Calculated properties

According to DFT (PBEsol), CaGaO in P4/nmm, No. 129 has an energy of formation of -1.82 eV per atom. At the DFT (r2SCAN) level, ordered Sc0.5In0.5N in P4/mmm, No. 123 shows an energy of formation of -1.03 eV per atom. According to WC, antifluorite Na2Te has a calculated band gap of 2.10 eV. At the DFT (PBE) level, rock-salt CHf in Fm-3m, No. 225 (+1% (110) biaxial strain) shows a density of states within about 0.2 eV of the Fermi level of 0.142 states/eV per atom, a Drude plasma energy (mean over directions) of 3.514 eV, a resistivity times mean free path, ρλ (mean over directions) of 27.81 10⁻¹⁶ Ω m², an energy relative to the unstrained cell of 4.111 meV/atom and a mean in-plane stress, positive in tension of 5.232 GPa.